Computed values

r²SCAN+rVV10 gives cation-codoped polar orthorhombic HfO<sub>2</sub> containing Si (6.25% of cation sites) and Ti (6.25% of cation sites) (stress-free, one quasi-random Hf28Si2Ti2O64 cell) (remark: the polar phase is strongly distorted) a mean static permittivity (at fixed strain) of 26.1, a static permittivity along the long axis a (at fixed strain) of 18.7, a static permittivity along b (at fixed strain) of 27.8 and a static permittivity along the polar axis c (at fixed strain) of 31.6.
r²SCAN+rVV10 predicts that (Y, W) co-doped monoclinic Hf<sub>0.5</sub>Zr<sub>0.5</sub>O<sub>2</sub> (P21/c) with 6.25% Y and 3.12% W on the cation sites (stress-free, one quasi-random Zr15Hf14Y2WO64 cell) has a mean static permittivity (at fixed strain) of 19.2, a lowest principal static permittivity (at fixed strain) of 15.4, a middle principal static permittivity (at fixed strain) of 20.1 and a highest principal static permittivity (at fixed strain) of 21.9.
DFT (PBEsol) gives t-Hf<sub>0.75</sub>Zr<sub>0.25</sub>O<sub>2</sub>:Mg (P42/nmc) with 3.12% Mg on the cation sublattice and 1.56% charge-compensating V_O on the O sublattice (stress-free, one quasi-random Hf23Zr8MgO63 cell) (remark: the same calculation in r2SCAN+rVV10 missed its lab check; functionals disagree widely) a mean static permittivity (at fixed strain) of 73.5, a lowest principal static permittivity (at fixed strain) of 19.8, a middle principal static permittivity (at fixed strain) of 93.8 and a highest principal static permittivity (at fixed strain) of 107.0.
r²SCAN+rVV10 gives t-HfO<sub>2</sub>:Y (P42/nmc) with 12.5% Y on the cation sublattice and 3.12% charge-compensating V_O on the O sublattice (clamped to the polar phase's (001) plane at +2% biaxial strain, in its own lowest orientation, one quasi-random Hf28Y4O62 cell) (remark: this method missed its lab check; the tetragonal cell is distorted, and is tetragonal only on average) a mean static permittivity (at fixed strain) of 22.6, a static permittivity normal to the film (at fixed strain, with its fourfold axis in the film's plane) of 24.0, a lowest principal static permittivity (at fixed strain) of 18.1, a middle principal static permittivity (at fixed strain) of 23.3 and a highest principal static permittivity (at fixed strain) of 26.4.
DFT (PBEsol) gives monoclinic HfO<sub>2</sub>, space group P21/c, doped with lithium (6.25% of cation sites) and containing 4.69% compensating oxygen vacancies (stress-free, one quasi-random Hf30Li2O61 cell) a mean static permittivity (at fixed strain) of 17.2, a lowest principal static permittivity (at fixed strain) of 14.9, a middle principal static permittivity (at fixed strain) of 18.0 and a highest principal static permittivity (at fixed strain) of 18.7.
DFT (r2SCAN) gives La–Sc co-doped polar o-phase ZrO<sub>2</sub> (Pca2_1) with La on 6.25% and Sc on 6.25% of cation sites, compensated by vacancies on 3.12% of O sites (stress-free, one quasi-random Zr28La2Sc2O62 cell) (remark: a more distorted form of the stress-free polar phase is lower) a mean static permittivity (at fixed strain) of 26.9, a static permittivity along the long axis a (at fixed strain) of 22.8, a static permittivity along b (at fixed strain) of 27.0 and a static permittivity along the polar axis c (at fixed strain) of 31.0.
DFT (LDA) gives monoclinic (P21/c) Hf0.5Zr0.5O2 with Al on 6.25% of the cation sites and Ta on 6.25% of the cation sites (clamped to the polar phase's (001) plane at 0% biaxial strain, in its own lowest orientation, one quasi-random Hf14Zr14Al2Ta2O64 cell) (remark: not checked against measurements) a mean static permittivity (at fixed strain) of 19.2, a static permittivity normal to the film (at fixed strain, with its long axis along the film's normal and its twofold axis in the film's plane) of 15.9, a mean optical permittivity of 5.16, a lowest principal static permittivity (at fixed strain) of 15.7, a middle principal static permittivity (at fixed strain) of 20.7 and a highest principal static permittivity (at fixed strain) of 21.1.
r²SCAN+rVV10 with PBEsol's Born charges and ε∞ predicts that perovskite SrZrO<sub>3</sub> with 1 Mg and 2 Ta both substituting for Zr per 8 formula units (lowest arrangement found, stress-free, space group P-1, pseudocubic axes a ≤ b ≤ c, single domain at 0 K and fixed strain) (remark: this method missed its lab check) has a mean static permittivity of 37.5, a static permittivity along a of 37.5, a static permittivity along b of 39.2 and a static permittivity along c of 35.8.